First-principles data

According to PBEsol, LiCaPb<sub>2</sub> (#216) has a lowest optical phonon at the zone centre (negative if imaginary) of 67.41 cm⁻¹.
According to r2SCAN, CdZnS<sub>2</sub> (#115) has a lowest optical phonon at the zone centre (negative if imaginary) of 71.30 cm⁻¹.
According to LDA, Sc<sub>2</sub>GaN<sub>3</sub> (#71) has a lowest optical phonon at the zone centre (negative if imaginary) of 124.2 cm⁻¹.
According to PBE+D3, BaLi<sub>2</sub> (#191) has a lowest optical phonon at the zone centre (negative if imaginary) of 154.2 cm⁻¹.
At the PBEsol level, BaSrTi<sub>2</sub>O<sub>6</sub> (#99) shows a lowest optical phonon at the zone centre (negative if imaginary) of -79.03 cm⁻¹, a mean electronic relative permittivity of 6.269, a long-wavelength refractive index (mean over directions) of 2.504 and a birefringence (extraordinary less ordinary index) of -0.092. In experiments on Ba0.5Sr0.5TiO3 (alloy, Pm-3m), the electronic permittivity is 5.48 (298 K, square of refractive index, film deposited at 50% OMR, refractive index squared) and the refractive index is 1.97 (film, at 800 nm).
At the SevenNet-l3i5 (machine-learned potential) level, Ga<sub>4</sub>PAsSb<sub>2</sub> (#6) shows a lowest optical phonon at the zone centre (negative if imaginary) of 57.80 cm⁻¹.
At the PBEsol level, D022 TaGa<sub>3</sub> (+2% isotropic strain within the (001) plane) shows a lowest optical phonon at the zone centre (negative if imaginary) of 90.36 cm⁻¹.
According to PBEsol, ZrGeO4 (P-421m) has a lowest optical phonon at the zone centre (negative if imaginary) of 74.78 cm⁻¹, a mean electronic relative permittivity of 4.981, a long-wavelength refractive index (mean over directions) of 2.232 and a birefringence (extraordinary less ordinary index) of 0.123.
According to PET-OMAD-S (machine-learned potential), GaBP<sub>2</sub> (#115) has a lowest optical phonon at the zone centre (negative if imaginary) of 157.6 cm⁻¹.
According to PBE+D3(BJ), BiAsSeTe<sub>2</sub> (#160) has a lowest optical phonon at the zone centre (negative if imaginary) of 47.13 cm⁻¹.
At the PET-OMAD-S (machine-learned potential) level, Pt<sub>2</sub>LiZn (#123) shows a lowest optical phonon at the zone centre (negative if imaginary) of 96.37 cm⁻¹.
At the MACE-MPA-0+D3(BJ) (machine-learned potential) level, BaAl<sub>2</sub>HfO<sub>6</sub> (#123) shows a lowest optical phonon at the zone centre (negative if imaginary) of -179.6 cm⁻¹.
According to PBEsol, Mg<sub>3</sub>S<sub>2</sub>Se (#119) has a lowest optical phonon at the zone centre (negative if imaginary) of 79.85 cm⁻¹.
According to WC, Nb<sub>4</sub>GeC<sub>3</sub> (#215) has a lowest optical phonon at the zone centre (negative if imaginary) of 108.9 cm⁻¹.
At the SevenNet-0 (machine-learned potential) level, 2H-GaAs (uniaxial [1-100] strain of -2.4%) shows a lowest optical phonon at the zone centre (negative if imaginary) of 65.01 cm⁻¹.
At the GFN1-xTB (tight binding) level, Ti<sub>2</sub>CN (#123) (external pressure of 6 GPa) shows a lowest optical phonon at the zone centre (negative if imaginary) of 233.3 cm⁻¹.